{"compound": "monoclinic Cs₃NaAuI₂Cl", "space_group": "Pm", "method": "AK13", "remark": "doubtful", "electron effective mass m* [m_e]": 3.58}
{"compound": "rhombohedral CsBiS₂", "space_group": "R3m", "method": "PBEsol+D3(BJ)", "electron effective mass m* [m_e]": 0.22}
{"compound": "trigonal PtSn₂S₃Se₃", "space_group": "P3m1", "method": "DFT-LDA", "remark": "doubtful: the gap is so narrow that the bands may be inverted", "electron effective mass m* [m_e]": 0.37}
{"compound": "monoclinic Ba₂Sr₂AsSbI₂", "space_group": "P2/m", "method": "r2SCAN+D3(BJ)-ATM", "electron effective mass m* [m_e]": 0.41}
{"compound": "monoclinic PbTa₂O₆", "space_group": "C2/m", "method": "PBEsol+U", "electron effective mass m* [m_e]": 0.91}
{"compound": "rhombohedral KSrSCl", "space_group": "R3m", "method": "HSE06 hybrid DFT", "electron effective mass m* [m_e]": 0.38}
{"compound": "CdHg2Zn2Se5", "space_group": "R3m", "method": "r2SCAN meta-GGA", "remark": "doubtful: the gap is so narrow that the bands may be inverted", "electron effective mass m* [m_e]": 0.04}
{"compound": "monoclinic Cu₂Al₂STe₃", "space_group": "C2", "method": "mBEEF", "electron effective mass m* [m_e]": 0.21}
{"compound": "monoclinic Na₂ScSbTe₄", "space_group": "P2/m", "method": "r2SCAN+D3(BJ)-ATM", "electron effective mass m* [m_e]": 0.21}
{"compound": "Na3AgI3Br", "space_group": "Pm-3m", "method": "DFT (PBEsol)", "electron effective mass m* [m_e]": 0.21}
{"compound": "Al8PAs7", "space_group": "R3m", "method": "r2SCAN meta-GGA", "electron effective mass m* [m_e]": 0.32}
{"compound": "tetragonal Al₂SnSe", "space_group": "I4̄2d", "method": "r2SCAN meta-GGA", "remark": "doubtful", "electron effective mass m* [m_e]": 0.11}
{"compound": "InB4N5", "space_group": "Imm2", "method": "vdW-DF-cx", "electron effective mass m* [m_e]": 0.50}
{"compound": "K2LiIrBr6", "space_group": "P-3m1", "method": "HSE06 hybrid DFT", "electron effective mass m* [m_e]": 0.88}
{"compound": "monoclinic Y₂C₃N₆", "space_group": "C2/m", "method": "DFT (PBEsol)", "electron effective mass m* [m_e]": 0.78}
{"compound": "hexagonal PbCdSSe", "space_group": "P6₃mc", "method": "DFT-LDA", "remark": "doubtful", "electron effective mass m* [m_e]": 0.53}
{"compound": "orthorhombic HgSnS", "space_group": "Pmn2₁", "method": "DFT (PBEsol)", "remark": "doubtful: the gap is so narrow that the bands may be inverted", "electron effective mass m* [m_e]": 0.25}
{"compound": "monoclinic AlSiS₃", "space_group": "C2/m", "method": "rVV10", "electron effective mass m* [m_e]": 0.46}
{"compound": "orthorhombic ScMoN₃", "space_group": "Pmc2₁", "method": "r2SCAN-L", "electron effective mass m* [m_e]": 0.88}
{"compound": "cubic KLiSeO₄", "space_group": "F4̄3m", "method": "WC", "electron effective mass m* [m_e]": 0.70}
{"compound": "orthorhombic Ca₂VO₃", "space_group": "Immm", "method": "r2SCAN meta-GGA", "remark": "doubtful", "electron effective mass m* [m_e]": 1.45}
{"compound": "Cd3HgS2Se2", "space_group": "R3m", "method": "r2SCAN meta-GGA", "electron effective mass m* [m_e]": 0.07}
{"compound": "MgAg2SiSe4", "space_group": "Pmn21", "method": "r2SCAN meta-GGA", "electron effective mass m* [m_e]": 0.17}
{"compound": "tetragonal KLiMgTe₂", "space_group": "I4̄m2", "method": "SCAN+rVV10", "electron effective mass m* [m_e]": 0.23}
{"compound": "rhombohedral Ag₃TaSSe₃", "space_group": "R3m", "method": "r2SCAN meta-GGA", "electron effective mass m* [m_e]": 0.53}
{"compound": "rhombohedral MgCd₃Sn₂O₈", "space_group": "R3̄m", "method": "DFT (PBEsol)", "electron effective mass m* [m_e]": 0.17}
{"compound": "rhombohedral Sb₂S₂Se", "space_group": "R3m", "method": "r2SCAN+D3(BJ)", "remark": "doubtful: two programs disagree under rev-vdW-DF2", "electron effective mass m* [m_e]": 0.26}
{"compound": "tetragonal Cu₂CdI₄", "space_group": "I4̄2m", "method": "DFT-LDA", "electron effective mass m* [m_e]": 0.19}
{"compound": "BaCaS2O8", "space_group": "R-3", "method": "HSE06 hybrid DFT", "electron effective mass m* [m_e]": 0.48}
{"compound": "orthorhombic Al₃BP₃As", "space_group": "Pmm2", "method": "optB86b-vdW", "remark": "doubtful", "electron effective mass m* [m_e]": 0.32}
{"compound": "tetragonal Hg₂SnSiP₄", "space_group": "I4̄", "method": "N12", "electron effective mass m* [m_e]": 0.08}
{"compound": "In2GaAlSb4", "space_group": "P-4m2", "method": "mBJ", "electron effective mass m* [m_e]": 0.06}